crystal & symmetry & theory & remark & result \\
\hline
Au1 La1 S1 & C2/m & r²SCAN+rVV10 & the magnetic order is undecided & largest atomic moment 0.07 μB; magnetisation 0.01 T; size of the spin polarisation at Fermi level 3 % \\
MoCo3Ni3 & P21/m & r²SCAN & the magnetic order is undecided & largest atomic moment 2.01 μB; magnetisation 0.78 T; size of the spin polarisation at Fermi level 26 %; lead of parallel spins over the best other order 0.0 meV per magnetic atom \\
ordered NiHf$_{0.5}$Zr$_{0.5}$S$_{3}$ & P3m1 & r²SCAN+rVV10 & - & largest atomic moment 1.25 μB; magnetisation 0.02 T; size of the spin polarisation at Fermi level 16 % \\
Bi1 K1 O6 Re2 & Pmn2$_{1}$ & r²SCAN+rVV10 & - & largest atomic moment 1.07 μB; magnetisation 0.00 T \\
Li2 Mn1 Ni5 O8 & P4$_{1}$22 & r²SCANh & the magnetic order is undecided & largest atomic moment 2.63 μB; magnetisation 0.25 T; lead of parallel spins over the best other order -64 meV per magnetic atom \\
Mg1 Mn2 Mo1 O6 & Pna2$_{1}$ & r²SCAN+U & - & largest atomic moment 4.13 μB; magnetisation 0.00 T; lead of parallel spins over the best other order -13 meV per magnetic atom \\
Ir1 O6 Ru1 Te1 & P4$_{2}$nm & r²SCAN+rVV10 & - & largest atomic moment 0.75 μB; magnetisation 0.00 T; size of the spin polarisation at Fermi level 0.00 %; lead of parallel spins over the best other order -25 meV per magnetic atom \\
In1 La1 Ni1 O6 Ru1 & P4/nmm & r²SCAN+U & the magnetic order is undecided & largest atomic moment 1.69 μB; magnetisation 0.00 T; size of the spin polarisation at Fermi level 0.00 %; lead of parallel spins over the best other order 0.0 meV per magnetic atom \\